A neutral S atom on P's site in InP (001) (clean, 2x4 mixed-dimer reconstruction) (periodic surface cell, 2.77 nm²) was studied in rev-vdW-DF2//r2SCAN+rVV10 (remark: r2SCAN+rVV10 missed its lab check), where its segregation energy from the seventh atomic layer to the top atomic layer (negative if favourable) equals -0.52 eV and its segregation energy from the seventh atomic layer to the third atomic layer (negative if favourable) equals -0.49 eV.